Computed values

We ran DFT-PBE on La2FeAlO6 (space group No. 123) (at a pressure of 5 GPa) (remark: doubtful) and found that its maximum local spin moment is 2.089 μB. We ran DFT-PBE on CsRbMnH6 (space group No. 216) (using the CsKMnH6 cell parameters) and found that its maximum local spin moment is 3.006 μB. When A-type Gd2O3 is calculated with RPBE, the maximum local spin moment is 6.904 μB. We ran PBE+U on Li6NiV2F18 (space group No. 12) and found that its maximum local spin moment is 1.820 μB. When Sc2Mn12GaGe11 (space group P-6m2) is calculated with DFT-PBE, the maximum local spin moment is 2.080 μB. We ran DFT-HSE06 on Co2OS (space group No. 115) (ferromagnetic) and found that its maximum local spin moment is 1.000 μB. We ran DFT-PBE on MnI2 (space group No. 12) and found that its maximum local spin moment is 4.222 μB. In the lab, MnI2 (hexagonal, P-3m1) shows an ordered moment of 4.6 μB (for Mn, neutron diffraction). When GdY2N3 (space group No. 164) is calculated with DFT (LDA), the maximum local spin moment is 7.080 μB. When MnSe (space group No. 166) (at a pressure of 6 GPa) is calculated with LAK, the maximum local spin moment is 4.305 μB. When RbCoTiF7 (space group No. 63) is calculated with PBE+U, the maximum local spin moment is 2.790 μB. We ran DFT-r2SCAN on Na2CoMnO4 (space group No. 13) and found that its maximum local spin moment is 2.990 μB. We ran DFT-HSE06 on an isolated sheet of CoBr2 and found that its maximum local spin moment is 2.651 μB. We ran PBE+U on an isolated sheet of CuNiO4 (biaxial in-plane strain ε = +3%) and found that its maximum local spin moment is 0.612 μB. We ran PBE+U on Gd2Pd2In (space group No. 127) and found that its maximum local spin moment is 6.930 μB. We ran PBE+U on Sr3MgCoO6 (space group R-3c) (spins ferromagnetic) and found that its maximum local spin moment is 3.243 μB. When KNi2F5 (space group Imma) is calculated with PBE+U, the maximum local spin moment is 1.850 μB.